First-principles data

At the r2SCAN+rVV10 with HSE06 band edges level, the monolayer MoS₂/CoSi₂(110) interface (remark: this method failed a lab check: a barrier's change between two contacts, against spectra) shows an n-SBH of 0.553 eV and a p-SBH of 1.525 eV.

According to r2SCAN+rVV10, P6/mmm TaB2(10-11) on P-3m1 La2O3(01-11) (remark: this method failed a lab check: work of separation) has a work of separation W_sep of 1.26 J m⁻².

According to r2SCAN+rVV10 with HSE06 band edges, Fm-3m Pt(110) on C2/m ZnV2O6(001) (remark: this method failed a lab check: a barrier's change between two metals on one substrate) has an n-SBH of 1.03 eV and a p-SBH of 2.56 eV.

According to r2SCAN with HSE06 band edges, the Rh₂Ge/CdTe(110) interface (remark: this method failed a lab check: a barrier's change between two contacts on one III–V crystal; this method failed a lab check: a barrier's change between two nitrides or other such compounds on Si or Ge) has an n-SBH of 0.27 eV and a p-SBH of 0.97 eV.

At the r2SCAN+rVV10 level, Ni(111) deposited on ZrO₂(100) (polar orthorhombic hafnia type) shows an interfacial separation of 1.57 angstrom.

According to r2SCAN with hybrid band edges, a film of amorphous Lu₂O₃ on GaN (remark: a learned potential made the glass; this method failed a lab check: barrier for electrons) has a conduction-band offset ΔEc (insulator relative to the semiconductor) of 1.24 eV.

At the r2SCAN+rVV10 with HSE06 band edges level, Fm-3m PtIn2(110) on F-43m ScPdSb(110) (remark: this method failed a lab check: a barrier's change between two metals on one substrate) shows an n-SBH of 0.45 eV and a p-SBH of -0.05 eV.

According to r2SCAN+rVV10, a HfO₂(010) (Pbca)/AgTcO₄(001) (I4₁/a) stack has a work of separation W_sep of 1.76 J m⁻², a minimum atom–atom distance between film and substrate of 2.15 angstrom and an interface dipole potential of 0.54 eV.